Simulation summary

HSE06 run on hexagonal La2O3, N_O–Y_La complex, charge 0, spin 1/2, on the O site with 6 La at a mean 2.73 Å, about Cs symmetry, nucleus: La with 6 O at 2.35 to 2.73 Å and 1 N at 2.87 Å, 2.87 Å from the atom with the most spin (remark: the isotropic part lacks core polarization) finished: ¹³⁹La isotropic hyperfine coupling constant = -13.0 MHz, axial component T of the ¹³⁹La A-tensor (A∥ = a_iso + 2T) = 2.78 MHz